Calculated properties

transition-state theory on rev-vdW-DF2//r2SCAN+rVV10 run on bare Ru(0001) surface, (cyclopentadienyl)tris(dimethylamido)hafnium adsorbed on a full inhibitor layer of 1,2,4-triazole (bound by triazole → C2H3N3*; 3.8 per nm²), less one molecule per cell,, in-plane cell area 1.57 nm², pressure of the gas 10 Pa (remark: not checked against measurements; with estimated vibrations) finished: log10 of the equilibrium fractional coverage by the intact molecule, ignoring reactions (250 °C) = -6.1
r2SCAN run on amorphous InGaO_x (In/Ga = 1/1), O atom (bonded to 1 In and 2 Ga at 1.86 to 2.23 Å), defect-free quenched configuration #4 (remark: such values missed their lab check; a learned potential made the glass) finished: quadrupole coupling C_Q of ¹⁷O = 5.67 MHz, field-gradient asymmetry η = 0.28